DFT results

DFT-PBEsol run on Y2AgZn4Ga3 in P-4m2 finished: C33 = 143.9 GPa, C44 = 47.14 GPa, isotropic Poisson ratio (VRH) = 0.293, isotropic aggregate V_P = 4.588 km/s, polycrystalline transverse sound velocity = 2.481 km/s, Debye characteristic temperature from elastic data = 315.6 K
SOGGA run on intermetallic YHfPt2 in No. 123 finished: C33 = 202.5 GPa, C44 = 37.61 GPa, isotropic Poisson ratio (VRH) = 0.375, isotropic aggregate V_P = 3.737 km/s, polycrystalline transverse sound velocity = 1.673 km/s, Debye characteristic temperature from elastic data = 210.0 K
r2SCAN+D3(BJ) run on silver iridium chloride Ag2IrCl6 in No. 148 finished: C33 = 24.63 GPa, C44 = 8.06 GPa, isotropic Poisson ratio (VRH) = 0.325
hybrid DFT (HSE06) run on CoCN2 in No. 194 finished: C33 = 608.9 GPa, C44 = 49.01 GPa, isotropic Poisson ratio (VRH) = 0.307, isotropic aggregate V_P = 7.759 km/s, polycrystalline transverse sound velocity = 4.091 km/s, Debye characteristic temperature from elastic data = 658.6 K
hybrid DFT (HSE06) run on intermetallic TiPt2Al5 in No. 139 finished: C33 = 246.8 GPa, C44 = 78.71 GPa, isotropic Poisson ratio (VRH) = 0.262, isotropic aggregate V_P = 5.494 km/s, polycrystalline transverse sound velocity = 3.120 km/s, Debye characteristic temperature from elastic data = 417.5 K
rVV10 run on TaWS2Se2 in No. 164 finished: C33 = 62.28 GPa, C44 = 10.37 GPa, isotropic Poisson ratio (VRH) = 0.267
DFT-PBEsol run on MgAl2GeN4 in I-42m finished: C33 = 235.5 GPa, C44 = 153.2 GPa, isotropic Poisson ratio (VRH) = 0.273, isotropic aggregate V_P = 9.008 km/s, polycrystalline transverse sound velocity = 5.037 km/s, Debye characteristic temperature from elastic data = 746.8 K
DFT-PBEsol run on LaTlSeTe in R3m finished: C33 = 49.68 GPa, C44 = 25.27 GPa, isotropic Poisson ratio (VRH) = 0.275, isotropic aggregate V_P = 2.963 km/s, polycrystalline transverse sound velocity = 1.651 km/s, Debye characteristic temperature from elastic data = 170.1 K
DFT-PBEsol run on intermetallic Ti2VW3 in No. 123 finished: C33 = 298.6 GPa, C44 = 44.50 GPa, isotropic Poisson ratio (VRH) = 0.395, isotropic aggregate V_P = 4.709 km/s, polycrystalline transverse sound velocity = 1.960 km/s, Debye characteristic temperature from elastic data = 267.3 K
DFT (r2SCAN) run on intermetallic CoNi2Ga3 in No. 123 finished: C33 = 198.7 GPa, C44 = 103.6 GPa, isotropic Poisson ratio (VRH) = 0.358, isotropic aggregate V_P = 5.360 km/s, polycrystalline transverse sound velocity = 2.517 km/s, Debye characteristic temperature from elastic data = 370.6 K
DFT (r2SCAN) run on hafnium titanium cobalt germanide HfTiCo2Ge4 in No. 99 finished: C33 = 196.6 GPa, C44 = 95.85 GPa, isotropic Poisson ratio (VRH) = 0.248, isotropic aggregate V_P = 5.362 km/s, polycrystalline transverse sound velocity = 3.105 km/s, Debye characteristic temperature from elastic data = 416.3 K
hybrid DFT (HSE06) run on ordered BaMg0.75Zn0.25 in No. 123 finished: C33 = 27.99 GPa, C44 = 17.22 GPa, isotropic Poisson ratio (VRH) = 0.198, isotropic aggregate V_P = 3.097 km/s, polycrystalline transverse sound velocity = 1.900 km/s, Debye characteristic temperature from elastic data = 182.2 K